Calculated properties

r2SCAN gives S interface diffusion at the Cu(111) ∥ TaN(0001) CSL interface (WC-type TaN, N termination) (4:3 supercell match, relative rotation 30°, with the strain (-0.6% and -0.6%) applied to TaN) (remark: this method missed its lab check; an idealized interface) a segregation energy from its most stable site in bulk Cu (negative if bound) of -0.05 eV.

RPBE gives S diffusion along the Σ9 (114)[1-10] symmetric tilt grain boundary in fcc Cu (remark: the same calculation in r2SCAN missed its lab check) a segregation energy from its most stable site in bulk Cu (negative if bound) of -0.41 eV.